First-principles data

Task: estimate the DFT (r2SCAN) result for Al$_{3}$CuTi$_{2}$ (P$\bar{6}$m2, no. 187).
Answer: ρ 4.377 g/cm3, mean NN distance 2.589 Å, a-axis length 4.276 Å, c-axis lattice parameter 5.757 Å and mean separation ⟨d⟩ between titanium and its 14 closest neighbors 2.861 Å